DFT results

1. copper trifluoride in P6322, substitutional Zn on the Cu site, 1 in 6: TM (remark: doubtful: the moment doesn't fit the electron count, so bands are partly filled on this k-mesh) net spin moment of the cell 1.268 μB, largest spin moment on one atom 0.222 μB
2. MgHg3ZnTe5 in R3m, (11-20) surface, 4.5 Å film: HSE electron affinity 3.31 eV